orthorhombic ZrGe(110) on a cubic SiGe(110) substrate / r2SCAN+rVV10 / d_min (film–substrate) 2.32 Å / interface dipole potential step ΔV -0.82 eV
amorphous Zr1O1.45N0.36 on SiGe / r2SCAN (remark: a learned potential made the glass; this method failed its lab check) / gate dielectric density 5.311 g/cm^3 / optical permittivity of the dielectric 5.245
rhombohedral Sb(0001)/orthorhombic PtO₂(110) contact / r2SCAN+rVV10 with HSE06 band edges (remark: this method failed a lab check: a barrier's change between two metals on one substrate) / Schottky barrier Φ_n 0.78 eV / Schottky barrier Φ_p 1.33 eV
cubic YAg(110) on an InSe(0001) [P6̄m2] substrate / r2SCAN+rVV10 (remark: this method failed a lab check: work of separation) / separation work 1.66 J/m²